Computed values

O on Se's site beside O on Se's site in the same plane in free-standing monolayer 2H-WSe2
functional: dielectric-dependent range-separated hybrid r2SCAN
favoured charge state q for EF in the middle of the gap: 0.00 e
sole thermodynamically stable charge: 0.00 e

N_O in amorphous In-Ga-Zn-O (In:Ga:Zn = 2:3:1), mean over 6 sites with 1 In + 2 Ga around the replaced O
functional: HSE06 hybrid DFT
remark: a learned potential made the glass; not checked against measurements, and a related check on crystals missed
transition level (−/+) above Ev: 1.57 eV

HfCp(NMe2)3 adsorbed on fluorinated monoclinic ZrO2(-111), with 18.0 F per nm², coverage 0.75 per nm², intact
functional: r2SCAN+rVV10
remark: the surface is metastable, as it has a lower form; a bond of the surface opens
substrate deformation energy E_def,sub: 1.92 eV
adsorbate deformation energy: 1.00 eV
interaction energy of the strained adsorbate and surface in the distortion/interaction analysis: -4.65 eV
nonlocal dispersion contribution to the adsorption energy: -0.68 eV

regular O site near the interface between amorphous InGa3Zn2O8 and amorphous Al2O3 on top of it, 5.2 Å into the amorphous Al2O3 from interface 1, total charge +1, reaction: O-H → H on another O, sought towards the channel's middle
functional: HISS + transition-state theory with a kT/h prefactor
remark: one path at one site in one model; not checked against measurements
log10 of the backward rate constant in s⁻¹, including ZPE correction, at 125 °C: 0.3
log10 of the backward rate constant in s⁻¹, including ZPE correction, at 400 °C: 5.7

bare Ru(0001) slab, MoCl5 adsorbed on a full inhibitor layer of pyridine (bound by pyridine → pyridine*; 2.5 per nm²), less one molecule per cell,, 1.57 nm² cell, gas at 10 Pa
functional: transition-state theory on r2SCAN+rVV10
remark: not checked against measurements; with estimated vibrations
log10 of the equilibrium fractional coverage by the intact molecule at 400 °C, ignoring reactions: 0.0

amorphous gallium zinc oxide with an atomic Ga:Zn ratio of 1:2, O atom (neighbours Ga at 1.87 Å (which has 3 O), Zn at 1.94 Å (4 O), Zn at 1.95 Å (3 O); 2.6 Å from the defect) at an O vacancy holding one H (charge 0; as H on metal; the missing O was bonded to 2 Ga and 1 Zn; nearest metals Zn at 1.9 Å, Ga at 2.0 Å, Ga at 2.0 Å, Zn at 2.5 Å and Ga at 3.3 Å)
functional: LAK on r2SCAN geometries
remark: a learned potential made the glass; it may ionize in a larger cell; this form is never the stable one in HSE06
s contribution to the local spin moment in the PAW sphere: 0.005 electrons
p spin population ρp inside the atom's PAW sphere: 0.053 electrons

clean Si(001)-2×1, with its top layer of Ge, reaction Ge2H6(g) → GeH3* + GeH3* (dissociative adsorption; the two halves go to facing atoms of two dimer rows) at whichever two nearby dimer atoms give the lowest path (bare Ge and bare Ge), 2.36 nm² cell
functional: transition-state theory on HSE06-D3(BJ)//r2SCAN+rVV10
remark: r2SCAN+rVV10 missed its lab check on barriers
log10 of the surface reaction rate constant in s⁻¹, starting from the adsorbed state, at 800 °C: 9.4
log10 of the surface reaction rate constant in s⁻¹, starting from the adsorbed state, at 1000 °C: 9.9

isolated neutral Cs–Au diatomic system, lowest electronic state found, relative to the separate atoms
functional: scalar-relativistic MP2
remark: not checked against measurements; less sure, as one determinant describes the pair poorly
interaction potential at an internuclear distance of 0.8 Å: 912.5 eV

solid Zr(C5Me5)(BH4)3, molecular crystal, space group P-1, 2 formula units per primitive cell
functional: rev-vdW-DF2
crystal density: 1.263 g/cm³

isolated neutral Ar–Sn diatomic system, lowest electronic state found, head-on collision, by centre-of-mass energy
functional: scalar-relativistic CCSD(T)
remark: not checked against measurements
distance of closest approach at 1 eV: 2.348 Å
distance of closest approach at 3 eV: 2.058 Å
distance of closest approach at 10 eV: 1.733 Å
distance of closest approach at 30 eV: 1.439 Å
distance of closest approach at 100 eV: 1.111 Å
distance of closest approach at 300 eV: 0.834 Å

the reaction Al(CH3)3* + RhCl3* → Al(CH3)3Cl* + RhCl2* on Al/Rh-terminated RhAl(110)
functional: harmonic transition-state theory on optB88-vdW//rev-vdW-DF2
remark: the same calculation in rev-vdW-DF2 missed its lab check on barriers; a pose with a barely broken bond is lower; close to its periodic image, so may depend on the cell's size; further bonds break past the saddle
log10 kb (s⁻¹ per site, unit coverages) at 300 °C: 6.6

Mo(110) + 28.6 F/nm² (adsorbed on the bare surface), 0.84 nm² cell
functional: r2SCAN+rVV10
remark: a rebuilt layer, which a real surface needn't reach
initial-state mean Bader charge of the surface molybdenum atoms that go on to bond 3 added F: -0.07 e
q_Mo from Bader analysis, averaged over surface Mo with 3 bonded added F, after modification: 0.69 e
mean d(Mo–Mo) of intact back bonds, pre-modification, surface Mo receiving 3 added F: 2.693 Å
average length of the unbroken Mo–Mo back bonds after surface modification, for surface Mo atoms with 3 added F attached: 2.709 Å

SiC (4H polytype, (0001) surface, one OH bound to each top Si), reaction O-H* + SiMe3(NMe2) → O-SiMe3* + HNMe2 (SiMe3(NMe2) = (dimethylamino)trimethylsilane), 0.98 nm² cell
functional: r2SCAN+rVV10
remark: on the hexagonally stacked one of this polytype's two terraces
H–N separation at the saddle point for the bond that forms: 1.02 Å
Si–O separation at the saddle point for the bond that forms: 1.87 Å
dTS(O–H) of the bond cleaved in the reaction: 1.88 Å
dTS(Si–N) of the bond cleaved in the reaction: 2.08 Å
lower bound on the saddle-point imaginary frequency: 61 cm⁻¹
zero-point vibrational energy (ZPVE) correction to the transition-state energy vs separated reactants: 0.23 eV

YSi (yttrium monosilicide) (space group Cmcm), random distribution of yttrium vacancies, 6.2 per 100 lattice sites, or 12% of the Y sites
functional: DFT (PBEsol)
theoretical density: 4.21 g/cm³
volume change relative to the perfect crystal with the same number of lattice sites (uncertainty at least 0.5 percentage points): -0.9 %

AbA–BcB–AbA–BaB stacking configuration of 4-layer MoS2, sites lettered from the bottom, anions in capitals
functional: optB86b-vdW
remark: not checked against measurements
interplanar spacing across the van der Waals gap between layers 1 and 2 from the bottom: 3.036 Å
interplanar spacing across the van der Waals gap between layers 2 and 3 from the bottom: 3.035 Å
interplanar spacing across the van der Waals gap between layers 3 and 4 from the bottom: 3.059 Å

the reaction C2H6* → 2 CH3* on Ru/Si-terminated CsCl-type RuSi(110)
functional: RPBE//rev-vdW-DF2
energy of the activated complex relative to the reactant in the gas phase: 3.16 eV

amorphous indium zinc oxide with an atomic In:Zn ratio of 2:1, H on metal at an O vacancy holding two H (charge 0)
functional: HSE06 on r2SCAN geometries
remark: such values missed their lab check, which had only other elements; a learned potential made the glass; some sites aren't minima in HSE06
mean abs(C_Q) for ²H over 4 sites: 0.059 MHz
²H quadrupole coupling e²qQ/h (C_Q), smallest magnitude among 4 sites: 0.047 MHz
largest absolute ²H quadrupole coupling constant C_Q among 4 sites: 0.079 MHz
1σ spread in the magnitude of C_Q(²H) across 4 sites: 0.014 MHz

elementary step CH3CH2CH2* → CH3CH2CH* + H* on the Ni-terminated (100) surface of δ-Ni2Si (axes b < a < c)
functional: rev-vdW-DF2
remark: not checked against measurements
reaction energy at infinite separation of the adsorbed species: 0.32 eV

amorphous HfO2 with 6.7 OH per nm², reaction O-H* + AlMe2(OiPr) → O-AlMe(OiPr)* + CH4 (AlMe2(OiPr) = isopropoxodimethylaluminium), 1.19 nm² cell, gas at 10 Pa
functional: transition-state theory on HSE06-D3(BJ)//r2SCAN+rVV10
remark: r2SCAN+rVV10 missed its lab check on sticking probabilities; includes a rearrangement of the surface; one patch of a glass that a learned potential made; with estimated vibrations
log k (base 10, k in s⁻¹) for the surface reaction from the adsorbed state at 250 °C: 3.5

InGaZnO4 quenched into the amorphous state at 3 K ps⁻¹, O atom (neighbours Ga at 1.87 Å (which has 5 O), In at 2.10 Å (5 O), In at 2.12 Å (4 O); 2.5 Å from the defect) at an O vacancy holding two H (charge 0; as two H on metals; the missing O was bonded to 3 In and 1 Zn; nearest metals Zn at 1.9 Å, In at 2.2 Å, In at 2.2 Å, In at 2.3 Å and Ga at 3.1 Å)
functional: HSE06 ΔSCF on r2SCAN geometries
remark: not checked against measurements; a learned potential made the glass
O 1s core-level binding energy shift relative to the O average in the defect-free film: -0.21 eV

BaSnO3 (perovskite), (001) film at 0% biaxial strain, space group Pm-3m
functional: DD-PBE0 on r2SCAN+rVV10 geometries
remark: not checked against measurements
calculated electronic band gap: 2.90 eV

reaction cyclo[CH(SiH2)CHCHCHCH]* → cyclo[CH(SiH)CHCHCHCH]* + H* on Si-terminated ZrSi2(021) (axes c < a < b)
functional: rev-vdW-DF2
remark: this method missed its lab check
Ea from the adsorbed reactant: 0.54 eV

aqueous cleavage of the Si-O bond of Si(C3H7)(OH)2-OSiH3 (a cluster model of a low-k film or a silane's monolayer) by HF, 3 further explicit waters, etchant at 1 mol/L, associative path
functional: r2SCAN-D4/SMD//B3LYP-D4
remark: this method missed its lab check; the change with temperature is unreliable
log10 k (Eyring, per bond, k in s⁻¹, 80 °C, 1 M etchant): 2.5

dissociation of adsorbed W(OH) into adsorbed WO and H on W(110)
functional: RPBE//rev-vdW-DF2
remark: this method puts whole depositions too far uphill
reaction energy at infinite separation of the adsorbed species: -0.38 eV

lithium copper germanide LiCu2Ge (space group Fm-3m), r2SCAN structure
functional: HSE06 + Boltzmann transport with a constant mean free path
remark: the same calculation in r2SCAN missed its lab check
295 K ordinary Hall coeff. (low field, − for electrons, + for holes): 1.63 ×10⁻¹⁰ m³/C

a single Cu adatom on Au(111)
functional: transition-state theory on r2SCAN+rVV10
remark: this method missed its lab check on barriers; only a scale, as the barrier is under 3 kT
site-to-site jump frequency per path along the easiest direction at 250 °C: 1.7e+11 s⁻¹
site-to-site jump frequency per path along the easiest direction at 400 °C: 3.1e+11 s⁻¹

amorphous 2:2:1 indium-gallium-zinc oxide, O atom (bonded to 2 In and 1 Zn; 2.57 Å from the defect) at interstitial H (charge -1; as H on metal; nearest metals Ga at 1.6 Å, In at 2.5 Å, Zn at 3.3 Å, Zn at 3.3 Å and In at 3.3 Å)
functional: HSE06 on r2SCAN geometries
remark: such values missed their lab check; a learned potential made the glass; usually not the lowest form at this charge
¹⁷O C_Q: 6.51 MHz

amorphous In-Zn oxide (In:Zn = 1:1), O atom (bonded to 4 In at 2.11 to 2.46 Å), defect-free, quenched sample 3
functional: r2SCAN meta-GGA
remark: such values missed their lab check; a learned potential made the glass
¹⁷O C_Q: 2.65 MHz
quadrupolar asymmetry parameter ηQ: 0.72

SiOC(CH3)(CHC(CH3)(O)) adsorbed on the Cu (111) facet
functional: r2SCAN+rVV10//rev-vdW-DF2
remark: the same calculation in rev-vdW-DF2 missed its lab check; some starts fell apart, so it may be short-lived
formation energy with CH4(g), H2O(g), SiH4(g) and H2(g) as reference species: 5.22 eV

(N, H) co-doped rutile TiO2 (1 O-site N and 1 interstitial H in 8 f.u.), lowest arrangement found, stress-free, space group Cm, the ideal rutile cell's axes a ≤ b, single domain at 0 K and fixed strain
functional: DFT (PBEsol)
remark: the same calculation in r2SCAN+rVV10 missed its lab check; a very soft mode makes the permittivity uncertain along one axis; the cell is polar, so this may be a frozen ferroelectric's response; its symmetry isn't settled; undoped rutile TiO2 comes out much too soft
lower bound on the mean static permittivity: 200
total (electronic + ionic) dielectric constant along a: 116
total (electronic + ionic) dielectric constant along b: 150
lower bound on the static permittivity along c: 350

the reaction Si2H6* + Cl* → SiH3SiH2* + HCl* on Si-terminated IrSi(011) (axes b < a < c)
functional: optB88-vdW//rev-vdW-DF2
remark: the same calculation in rev-vdW-DF2 missed its lab check
E_act vs. separately adsorbed reactants: 1.34 eV

amorphous In-Ga-Zn oxide (In:Ga:Zn = 2:1:1), O atom (bonded to 3 In; 2.85 Å from the defect) at an O vacancy holding one H (charge +1; as H on metal; the missing O was bonded to 3 In and 1 Zn; nearest metals Zn at 1.9 Å, In at 2.2 Å, In at 2.4 Å, In at 2.6 Å and In at 3.5 Å)
functional: HSE06 on r2SCAN geometries
remark: such values missed their lab check; a learned potential made the glass
¹⁷O C_Q: 5.30 MHz